Computed values

Task: estimate the r2SCAN meta-GGA result for Na2Bi4O7 in C2/c.
Answer: principal component of the electric field gradient at the sodium site 2.01 ×10²¹ V/m², η of the EFG at Na 0.09, absolute value of the nuclear quadrupole coupling constant of sodium 5.06 MHz and position of the highest-frequency peak in the sodium NQR spectrum 2.53 MHz

Q: What does r2SCAN meta-GGA give for La6RuZn5 in Immm?
A: The atomic volume is 26 A^3/atom.

Q: What does r2SCAN meta-GGA give for Rb2HgNp3O12 in C2/m?
A: The density-of-states mass of conduction electrons is 21 m₀, the effective density of states at the conduction band edge at room temperature is 2.3e+21 per cm³, the ΔE to next CB (same spin) is 0.01 eV, the energy separation to the opposite-spin conduction band minimum is 0.01 eV, the effective hole mass for density of states calculations is 19 m₀ and the 300 K effective density of valence-band states N_V is 2.1e+21 per cm³.

Q: What does r2SCAN+U+rVV10 give for Cs3KCo2Br8 in P-3m1?
A: The E above hull is 44 meV atom⁻¹ and the theoretical density is 3.75 g/cm^3.

Q: What does r2SCAN+rVV10 give for AuSn4As3 in R3m?
A: The hyperbolic bandwidth is 0.16 eV and the mean imaginary dielectric constant ε₂ due to interband transitions at wavelengths of 800 to 2500 nm is 15.

Q: What does r2SCAN meta-GGA give for ScRuIrSn in F-43m (remark: metallic, and in good metals electrons carry most of the heat)?
A: The bulk-to-shear modulus ratio is 1.82, the longitudinal elastic wave velocity (v_l) is 5.43 km s⁻¹, the transverse acoustic velocity is 3.06 km s⁻¹, the Debye-averaged speed of sound is 3.40 km s⁻¹, the θ_D is 399 K and the κ_L,min is 1.0 W/m-K.

Q: What does r2SCAN meta-GGA give for Sr2RhZrO6 in C2/m?
A: The computed energy gap for the semiconducting spin direction is 2.18 eV.

Q: What does r2SCAN+rVV10 give for Tl3BiBr6 in P2_1/c?
A: The E above hull is 24 meV atom⁻¹, the cohesive energy per atom is 2.76 eV/atom, the theoretical density is 6.20 g/cm^3 and the spin-orbit-corrected formation energy per atom is -0.817 eV/atom.

Task: estimate the r2SCAN meta-GGA result for Ca3LaPd8 in R3m.
Answer: small-sphere absorption in water over the 400–700 nm range 18 μm²/μm³ and small-sphere absorption in water over the 700–1350 nm range 4.7 μm²/μm³

Q: What does r2SCAN meta-GGA give for YScPd2Ga2 in P-3m1?
A: The real dielectric function ε_1(633 nm) is -3.5 and the optical dielectric constant (imaginary part, 633 nm) is 12.

Task: estimate the r2SCAN meta-GGA result for GaVS2 in P-6m2.
Answer: Ga 4s PDOS per atom integrated over occupied states 1.3, occupied Ga 4s band center relative to the Fermi level -5.39 eV, Ga 4p PDOS per atom integrated over occupied states 1.6, V 3d PDOS per atom integrated over occupied states 4.0, occupied V 3d band center relative to the Fermi level -2.50 eV and S 3p PDOS per atom integrated over occupied states 4.4

Task: estimate the r2SCAN meta-GGA result for Mn5Fe in Cmmm.
Answer: atomic volume 14 A^3/atom